Simulation summary

With MACE-MPA-0 (machine-learned potential), we obtain for FePd3 [Pmmm] a Hill-averaged shear modulus GH of 60.17 GPa and an aggregate Young's modulus Y (VRH) of 160.9 GPa. Calculations on Nb(Zr) in ZrCo2 [Fd-3m] (1 out of 8) with DFT-LDA yield a ΔE_sub of 0.64 eV. Calculations on a (110)-oriented film of WSi2 (roughly 9 angstroms thick) with DFT-LDA yield an E_vac − EF of 5.02 eV. Calculations on the (100) surface of InGa4As5 [Imm2] (4.1 Å film) with HSEsol yield a theoretical direct band gap of 2.238 eV. In experiments on Ga0.8In0.2As (alloy, F-43m), the band gap is 1.13 eV (film, 300 K, direct, epitaxial single crystal on (100) GaAs, n = 1e17 to 1e18 cm-3, electroreflectance). Calculations on Sn3Ge2SiN8 [Pm] with DFT (PBEsol) yield a compression modulus of 141 GPa. Calculations on V(Mo)× in WMoS3Se [P3m1] (24-site supercell) with PBE+D3(BJ) yield an average outward relaxation of the first-neighbor shell around the defect of -0.054 Å and a maximum change in position of a host atom of 0.099 Å. With PET-OMat-S (machine-learned potential), we obtain for the CsCl-type LiPd (110) surface (thickness t = 6.2 Å) a specific surface energy of 1.03 J/m2. With MACE-MPA-0 (machine-learned potential), we obtain for Si(Ge)× in WMoGeSi3 [P4mm] (24 atoms per supercell, pure elements as reference) a formation energy of -0.61 eV. Calculations on the YSc2N3 (010) surface [Immm] (thickness t = 9.4 Å) with DFT (PBE) yield a mean nearest-neighbor separation of 2.237 Å, a z_max − z_min of the slab's atomic positions of 7.092 Å and a minimum atomic pair distance r_min of 2.197 Å. With SCAN, we obtain for In(Si) (10-fold site) in TiTaGe2Si2 [C2] (x_In = 25%) a density of electronic states g(E) within roughly 0.4 eV on either side of the Fermi level of 0.289 states/eV per atom. Calculations on a (11-20)-oriented surface of zincite (ZnO) (thickness t = 9.9 Å) with DFT (PBE) yield a specific surface energy of 0.89 J/m2. With PET-OMat-S (machine-learned potential), we obtain for Ba2Mg3Hf2Co2 [P2/m] an enthalpy of formation of 0.14 eV per atom. Calculations on the Sc5AlN6 (10-10) surface [P31m] (thickness t = 5.4 Å) with DFT (r2SCAN) (remark: doubtful: it includes the strain energy of another functional's geometry) yield a specific surface energy of 1.57 J/m2. Calculations on a neutral S vacancy (site 2 of 2) in MgS [P63mc] (32-atom cell, S-rich) with PBE+D3 (remark: doubtful: it includes the strain energy of another functional's geometry) yield a formation energy of 4.59 eV. With PET-MAD-S 1.6+D3(BJ) (machine-learned potential), we obtain for WAsBr [P63mc] an elastic stiffness c44 of 6.27 GPa and a Voigt-Reuss-Hill Poisson ratio ν_VRH of 0.305. Calculations on a neutral P-on-Mn antisite in a sheet of MnPS3 (30-atom cell) with HSE03 (remark: not the ground state) yield a total magnetization of the cell of 24 μB and a maximum local spin moment of 4.442 μB.